tetragonal Re2InNaO8 in I-4, no. 82
functional: PBEsol
lowest optical phonon at the zone centre (negative if imaginary): 36.92 cm⁻¹

trigonal NbO2 (niobium dioxide) in P-3m1, no. 164
functional: PBE+D3(BJ)
lowest optical phonon at the zone centre (negative if imaginary): 229.9 cm⁻¹

monoclinic VTa3O10 in Pm, no. 6
functional: MACE-MPA-0+D3(BJ) (machine-learned potential)
lowest optical phonon at the zone centre (negative if imaginary): -540.2 cm⁻¹

GaP in R-3m, +1% biaxial strain in the (11-20) plane, other dimensions held
functional: PBEsol
lowest optical phonon at the zone centre (negative if imaginary): 71.60 cm⁻¹

orthorhombic Pb2Zn3Ag3 in Pmm2, no. 25
functional: PET-OMat-S (machine-learned potential)
lowest optical phonon at the zone centre (negative if imaginary): 26.97 cm⁻¹

WC-type molybdenum mononitride, biaxial ε∥ = +3%, (0001) plane
functional: PET-OMat-S (machine-learned potential)
lowest optical phonon at the zone centre (negative if imaginary): 375.2 cm⁻¹

hexagonal ordered Ge0.5Si0.5O2 in P63, no. 173
functional: PBE
lowest optical phonon at the zone centre (negative if imaginary): -68.70 cm⁻¹

Cd2SSe in P3m1, -4.5% biaxial strain in the (0001) plane, other dimensions held
functional: PBE
lowest optical phonon at the zone centre (negative if imaginary): 24.18 cm⁻¹

HfZr2CN2 in P-3m1
functional: PET-OMat-S (machine-learned potential)
lowest optical phonon at the zone centre (negative if imaginary): 101.2 cm⁻¹

orthorhombic ordered Sn0.25Si0.75 in Pmn21, no. 31
functional: SevenNet-0 (machine-learned potential)
lowest optical phonon at the zone centre (negative if imaginary): 69.12 cm⁻¹

InAlPAs in R3m, +2% biaxial strain in the (0001) plane, other dimensions held
functional: PET-OMAD-S+D3(BJ) (machine-learned potential)
lowest optical phonon at the zone centre (negative if imaginary): 62.51 cm⁻¹

rhombohedral BiAsSTe2 in R3m, no. 160
functional: LDA
lowest optical phonon at the zone centre (negative if imaginary): 46.07 cm⁻¹